Calculated properties

When a surface Ir atom (bonded to H and 9 Ir; level with the adsorbate-free surface's top heavy atom; one of 5 alike) beside reacted H2Se (split into Se (on Ir) and 2 × H (on Ir)) on uncovered (111) face of iridium (adsorbed at an areal density of 0.98/nm²) is calculated with r²SCAN+rVV10 (remark: other products may be lower), the Ir-H bond distance is 1.87 Å, the minimum Ir–Ir bond length is 2.67 Å and the max. Ir-Ir bond distance is 2.77 Å.